DFT results

[PBEsol+DMFT] CoTiN2 (cobalt titanium nitride) (P3m1, no. 156): largest lasting magnetic moment of any d shell in the paramagnetic regime = 0.653 μ_B, maximum short-time (τ = 0) d-shell moment = 1.703 μ_B, effective mass enhancement = 1.812
[r2SCAN+D3(BJ)] ReNb2WSe8 (rhenium niobium tungsten selenide) (Pmm2, no. 25): atomic volume = 21.0 Å³/atom
[PET-MAD-S 1.6 (machine-learned potential)] Hf4AlC2Se (P-6m2, no. 187), biaxial ε_∥ = +1.5%, (0001) plane: energy difference ΔE with respect to the unstrained lattice = 6.484 meV atom⁻¹, mean in-plane normal stress in the tension-positive convention = 4.273 GPa
[rVV10] C4H7BrINS2 (Cc, no. 9), P = 3 GPa (remark: without LO-TO splitting): maximum zone-center phonon frequency (no LO-TO splitting) = 3113 1/cm
[SevenNet-l3i5 (machine-learned potential)] intermetallic La4AuAg2Ga (R-3m, no. 166): E_form = -0.48 eV atom⁻¹
[AM05] LaSeO (Cmce, no. 64): calculated E_g = 0.58 eV
[HSE06+D3(BJ)] C5H6O2 (P2_1/c, no. 14), P = 4.5 GPa (remark: without LO-TO splitting): maximum zone-center phonon frequency (no LO-TO splitting) = 3289 1/cm
[HSE06 hybrid DFT] MgZn4S3Se2 (R3m, no. 160): average electron effective mass = 0.18 m0
[HSE12] Co4FePtNi12 (P-1), -2% uniaxial strain along [100]: DOS within ~0.4 eV of E_F = 0.178 states/eV per atom, spin polarisation of the electronic states near the Fermi level = 6.80 %, maximum spin magnetic moment on a single atom = 3.401 μ_B
[rev-vdW-DF2] C4H20B4Br2N2O6 (P-1, no. 2), P = 3 GPa: calculated E_g = 3.64 eV
[PBE0] LiGaS2 (lithium gallium sulfide) (P-4m2, no. 115) (remark: doubtful: it includes the strain energy of another functional's geometry): relative energy E_rel (reference: I-42d ordering) = 26.13 meV atom⁻¹
[HSE06 hybrid DFT] Mn3WO6 (manganese tungsten oxide) (R-3, no. 148), under uniaxial strain of -1.5% in the [11-20] direction, other dimensions fixed (remark: not the ground state): magnetic moment per atom = 1.50 μ_B/atom
[HSE06 hybrid DFT] K4AuI2Cl (P-1, no. 2): calculated E_g = 3.56 eV
[SevenNet-0 (machine-learned potential)] LaPtSbO6 (P-31c): shear modulus (VRH average) = 41.72 GPa, polycrystalline Young's modulus (Hill) = 112.3 GPa, highest Γ-point phonon frequency of the simulation cell = 623.4 1/cm, relative energy E_rel (reference: P312 ordering) = -0.616 meV atom⁻¹, ν (Hill average) = 0.346, longitudinal sound speed in the polycrystalline material = 4.991 km s⁻¹
[DFT (PBEsol)] Ge3STe2 (Cm): Debye temperature derived from elastic moduli = 258.3 K, orientationally averaged effective hole mass (harmonic average) = 0.080 m0
[MGGAC] Sr2FeIr4Ge3 (strontium iron iridium germanide) (P-4m2, no. 115), uniaxial strain ε = -1.5% along [110]: magnetic moment per atom = 0.37 μ_B/atom